First-principles data

Compound & Functional & Remark & Result \\
\hline
dissociative electron capture by gaseous NiO$_2$ to give NiO⁻ and atomic oxygen & PBE0-D3(BJ)//ωB97X-D3(BJ) & not checked against measurements; a ground state's spin is unsure & minimum energy thermochemically required for the reaction at 0 K 1.61 eV \\
gas-phase reaction TaFCl4 → TaCl4 + F & a collision-limit estimate on ωB97M(2)//PBE0-D3(BJ) & not checked against measurements & common logarithm of an upper bound on the high-pressure-limit rate constant in s⁻¹ at 200 °C -39.4; common logarithm of an upper bound on the high-pressure-limit rate constant in s⁻¹ at 300 °C -29.5; common logarithm of an upper bound on the high-pressure-limit rate constant in s⁻¹ at 400 °C -22.6 \\